Simulation summary

[r²SCAN+rVV10] Li3SbNi2O6 (C2/m), (010) surface, 13.4 Å film: E_surf = 1.58 J/m2
[DFT (PBEsol)] disilicon carbide (I4_1/amd, #141), (110) face, film 5.7 angstroms in thickness: workfunction = 5.13 eV
[PET-OMat-S (machine-learned potential)] MgZn2S2Te (Imm2, #44), (100) face, film 8.0 angstroms in thickness: E_surf = 0.26 J/m2
[DFT (r2SCAN)] vanadyl molybdate (Cm, #8), (010) face, film 3.7 angstroms in thickness: net magnetization = 0.14 μB/atom
[SOGGA] BaCaZn (P4/mmm, #123): calculated band gap E_g = 0.00 eV
[HISS] Hf4Sb2AsP (P-3m1, #164), (11-20) face, film 5.7 angstroms in thickness: calculated band gap E_g = 0.00 eV
[PBEsol+SOC] ilmenite nickel titanium oxide (R-3, #148), P on the Ti site, 1/8 substitution (remark: not the ground state): total magnetic moment per cell = 14.97 μ_B, largest on-site spin moment = 1.477 μ_B, largest absolute orbital contribution to an atom's magnetic moment = 0.148 μ_B
[DFT (r2SCAN)] ScAgGa (P31m, #157): mean density of states in a window of roughly ±0.4 eV centred on E_F = 0.449 states/eV per atom
[r²SCAN+rVV10] Ni2Cu (I4_1/amd, #141), (101) face, film 10.3 angstroms in thickness: workfunction = 4.69 eV
[r²SCAN+D3(BJ)-ATM] BaSb2B2O7 (R32), Hg substituting for B, 1 in 6: total magnetic moment per cell = 1 μ_B, largest on-site spin moment = 0.157 μ_B
[DFT (r2SCAN)] Co3Pd2Ni3 (R3m), (11-20) surface, 3.8 Å film: E_surf = 2.07 J/m2
[HSE06+D3(BJ)] GaAl2P3 (P3m1, #156), neutral P vacancy defect (next to 4 Al), 24-atom simulation cell (remark: doubtful: the k-mesh, or the interpolation on it, may be too coarse): calculated largest E_g near the Fermi energy = 0.909 eV, total magnetic moment per cell = 0.500 μ_B, largest on-site spin moment = 0.037 μ_B
[DFT (PBEsol)] HfZrGe2O8 (Pm, #6), neutral H interstitial, 24-atom simulation cell, with respect to the elemental phases: formation energy = 0.87 eV
[DFT (r2SCAN)] indium sulphide (P-1, #2), P on the S site (site 1 of 3), 1/18 substitution: largest on-site spin moment = 0.251 μ_B
[HSE12] Pt2NiAg, (11-20) film, about 8 Å thick, with Au for the outermost Ag: net magnetization = 0.53 μB/atom
[PET-OMAD-S (machine-learned potential)] Ti15In6Bi2As (Fmmm, #69): average volume per atom = 17.8 Å³ per atom